First-principles data

[Sn(C2O4)(OH)(H2O)]- in aqueous media, seesaw, singlet, ligand bound by 2 carboxyl O; ligand, in any protonation state: oxalate by B3LYP-D4/C-PCM with 12 explicit outer waters => mean bond length from Sn to the ligand's carboxyl O 2.321 Å, mean bond length from Sn to hydroxide 2.117 Å, mean bond length from Sn to water 2.486 Å, number of hydrogen bonds donated to the outer waters 1, number of hydrogen bonds accepted from the outer waters 7